At the PBE level, ScCu4In3O8 [C2/m, #12] (under biaxial strain of +0.8% in the (001) plane) shows an energy relative to the unstrained cell of 0.977 meV/atom and a mean in-plane stress, positive in tension of 1.722 GPa.
At the LDA level, V13Co3 [P4/mmm, #123] (remark: doubtful: it includes the strain energy of another functional's geometry) shows an energy of formation of -0.13 eV per atom.
At the SCAN level, KAs4O6I [P6/mmm, #191] shows a mean electron mass of 0.37 electron masses.
According to MACE-MPA-0+D3(BJ) (machine-learned potential), scandium aluminate [R32, #155] has an elastic constant C44 of 94.55 GPa, a Poisson's ratio (Hill average) of 0.281, a longitudinal speed of sound in a polycrystal of 9.201 km/s, a transverse speed of sound in a polycrystal of 5.077 km/s and an elastic Debye temperature of 778.7 K. In the lab, ScAlO3 (Pnma) shows a longitudinal speed of sound of 9.25 km/s (polycrystal, bulk density 4.15 g/cm3). In the lab, ScAlO3 (perovskite, Pnma) shows a transverse speed of sound of 5.72 km/s (isotropic aggregate value).
According to PBEsol, Ti4In2CO [P-3m1] (-1% biaxial strain in the (0001) plane) has a volume of 14.2 Å³ per atom.
At the LDA level, MoP [P-6m2] shows a density of states within about 0.2 eV of the Fermi level of 0.377 states/eV per atom and a mean Fermi velocity of 6.394 10⁵ m/s.
According to PBE+D3(BJ), ordered Sc2Se1.5Te1.5 [Cm, #8] has an energy of formation of -1.31 eV per atom.
At the r2SCAN level, ThIr2Si2 [P4/nmm, #129] (under biaxial strain of +1.5% in the (001) plane) shows a strain normal to the (001) plane of -1.448 %.